Computed values

According to r²SCAN on r²SCAN+rVV10 geometries, a surface Mo atom (bonded to 10 Mo, and to O of the adsorbate; level with the adsorbate-free surface's top heavy atom; one of 2 alike) beside reacted SOCl2 (split into S (on Mo), O (on Mo) and 2 × Cl (on Mo)) on bare Mo(110) (coverage 0.89 per nm²) (remark: other products may be lower) has an initial-state Bader charge of Mo (no core hole) of 0.33 e, a q_Bader(Mo) with the core hole (hole charge included) of -0.12 e and a CLS_max − CLS_min for Mo 3d5/2 over like atoms (initial state) of 0.18 eV.
At the r²SCAN+rVV10 level, Mo (single atom) / free-standing pristine 1L 1H-MoS₂ (where it lands) shows a net Bader charge of Mo of 0.92 e, a Hirshfeld magnetic moment of Mo of 2.90 μ_B, a total spin moment of the cell of 4 μ_B, a shortest Mo–S interatomic distance of 2.27 angstrom and a d_min(Mo-Mo) of 2.82 angstrom.
According to r²SCAN, Mo on Zr's site in amorphous Ni50Zr50 (mean over sites) (remark: a learned potential made the glass) has a net Bader charge of Mo of -0.23 e, a Mo Bader volume of 19.2 Å^3, a magnetic moment on Mo of 0.0 μ_B and a nearest-neighbour distance from Mo of 2.47 angstrom.
At the r²SCAN on r²SCAN+rVV10 geometries level, a Mo atom (in C5MoO5; bonded to 5 C, and to O of the surface) of the adsorbed product of the step Mo(CO)6 → Mo(CO)5* + CO on hydroxylated monoclinic HfO2(-111), with 2.3 terminal OH and 2.3 bridging OH per nm² (coverage 0.76 per nm²) (remark: the product may have lower forms) shows an initial-state Bader charge of Mo (no core hole) of 1.45 e, a q_Bader(Mo) with the core hole (hole charge included) of 1.18 e and an adsorbate Bader electron gain in the core-hole state (overstates charge transfer) of 0.17.
According to r²SCAN, an extra Mo atom in amorphous Si2N2O (charge +2, mean over cells' lowest sites) (remark: a learned potential made the glass; the guest binds to a flaw of the glass in some cells) has a net Bader charge of Mo of 1.33 e and a total spin moment of the cell of 3.3 μ_B.
According to r²SCAN on r²SCAN+rVV10 geometries, a Mo atom (in ClMoO2; bonded to 2 O and Cl, and to O of the surface) of reacted MoO2Cl2 (split into ClMoO2 (on O and Ru) and Cl (on Ru)) on Ru(0001), with a quarter layer of O in hcp hollows (2×2) (coverage 0.99 per nm²) (remark: other products may be lower) has an initial-state Bader charge of Mo (no core hole) of 2.25 e, a q_Bader(Mo) with the core hole (hole charge included) of 1.80 e and an adsorbate Bader electron gain in the core-hole state (overstates charge transfer) of 1.17.
At the r²SCAN on r²SCAN+rVV10 geometries level, a Mo atom (in F4Mo; bonded to 4 F, and to 3 O of the surface) of the adsorbed product of the step O-H* + O-MoF5* → (O)2MoF4* + HF (earlier: MoF6 binds at O-H and loses F as HF) on hydroxylated α-Al2O3(0001), with 15.3 bridging OH per nm² (coverage 0.73 per nm²) (remark: the product may have lower forms) shows an initial-state Bader charge of Mo (no core hole) of 3.01 e.
According to r²SCAN on r²SCAN+rVV10 geometries, a Mo atom (in ClMoO2; bonded to 2 O and Cl, and to O of the surface) of reacted MoO2Cl2 (split into ClMoO2 (on O) and Cl (on Ga)) on amorphous InGaZnO₄ with 6.9 OH groups/nm² (coverage 0.86 per nm²) (remark: one small patch, and a learned potential made the glass; the surface is metastable, as it has a lower form; other products may be lower; less sure, as electrons probably drifted into a level that the hole pulls down) has a q_Bader(Mo) with the core hole (hole charge included) of 2.26 e and an adsorbate Bader electron gain in the core-hole state (overstates charge transfer) of 0.49.
According to r²SCAN on r²SCAN+rVV10 geometries, a Mo atom (bonded to O and 4 Cl, and to O of the surface) of intact adsorbed MoOCl4 on α-cristobalite SiO₂ (101) with silanol number α_OH = 4.9 nm⁻² (single silanols) (coverage 0.61 per nm²) (remark: less sure, as electrons probably drifted into a level that the hole pulls down) has a q_Bader(Mo) with the core hole (hole charge included) of 2.05 e and an adsorbate Bader electron gain in the core-hole state (overstates charge transfer) of 0.14.
At the r²SCAN on r²SCAN+rVV10 geometries level, a Mo atom (bonded to 6 C) of intact adsorbed Mo(CO)6 on hydroxylated monoclinic ZrO2(-111), with 4.5 bridging OH per nm² (coverage 0.75 per nm²) shows an initial-state Bader charge of Mo (no core hole) of 1.40 e, a q_Bader(Mo) with the core hole (hole charge included) of 1.12 e and an adsorbate Bader electron gain in the core-hole state (overstates charge transfer) of 0.07.
According to r²SCAN, Mo interstitial in a-Ta₂O₅ (charge +6, mean over cells' lowest sites) (remark: a learned potential made the glass) has a net Bader charge of Mo of 2.85 e and a total spin moment of the cell of 0 μ_B.
At the r²SCAN level, interstitial Mo in amorphous SiOCN containing 11% H (charge +1, mean over cells) (remark: the glass is a bond-switching model) shows a Bader charge of Mo in the initial state of the migration of 1.15 e, a total magnetisation at the starting point of the migration path of 3.7 μ_B, a nearest-neighbor distance of Mo in the initial state of migration of 2.06 angstrom and an elastic strain energy of the glass network at the start of migration of 2.99 eV.
At the r²SCAN level, a pair made of hydrogen at an interstitial site and a phosphorus-for-sulfur substitution in 2H-MoS₂ (P6₃/mmc) (2H polytype, at the measured lattice, charge 0, atom: Mo with 1 P at 2.37 Å and 5 S at 2.40 to 2.42 Å, 2.4 Å from the defect) shows a ground-state partial charge on molybdenum from Bader analysis of 1.17 e and a change in Mo Bader charge relative to the perfect crystal of -0.07 e.
According to r²SCAN, a molybdenum-for-tungsten substitution in hexagonal WC (P6̄m2) has a Mo Bader charge of 1.33 e, a magnetic moment on the Mo atom of 0.0 μ_B, a relaxation volume of -0.2 Å^3, a d_min(Mo-C) of 2.20 angstrom and a d_min(Mo-W) of 2.83 angstrom.
According to r²SCAN on r²SCAN+rVV10 geometries, a Mo atom (bonded to 2 O and 2 Cl, and to N of the surface) of intact adsorbed MoO2Cl2 on bare AlN(10-10) (coverage 1.08 per nm²) (remark: partly dissociated, with a bond stretched by over 18%; at best metastable, as a reacted form is lower) has an initial-state Bader charge of Mo (no core hole) of 2.48 e.
At the r²SCAN on r²SCAN+rVV10 geometries level, a Mo atom (in MoO2; bonded to 2 O, and to 2 O of the surface) of the adsorbed product of the step MoO2Cl* → MoO2* + Cl* (earlier: MoO2Cl2 dissociates at its bond to Cl) on clean (101)-oriented anatase-type TiO₂ surface (coverage 0.86 per nm²) (remark: the product may have lower forms) shows an initial-state Bader charge of Mo (no core hole) of 2.67 e, a q_Bader(Mo) with the core hole (hole charge included) of 2.41 e and an adsorbate Bader electron gain in the core-hole state (overstates charge transfer) of 0.71.